Calculated properties

crystal, space group, theory, result
rhombohedral CaNi3CoO8, "R-3m, #166", r2SCAN+U, nearest neighbours (Ni–O) 1.86 Å; nearest neighbours (Co–O) 1.90 Å; nearest neighbours (Ca–O) 2.38 Å
monoclinic Ho2O2(SO4), "C2/c, #15", DFT (r2SCAN), nearest neighbours (S–O) 1.47 Å; nearest neighbours (Ho–O) 2.22 Å
Sr2ScTaO6, C2/m, DFT (r2SCAN), nearest neighbours (Ta–O) 1.99 Å; nearest neighbours (Sc–O) 2.09 Å; nearest neighbours (Sr–O) 2.52 Å
rhombohedral CaZrN2, "R-3m, #166", DFT (r2SCAN), nearest neighbours (Zr–N) 2.26 Å; nearest neighbours (Ca–N) 2.49 Å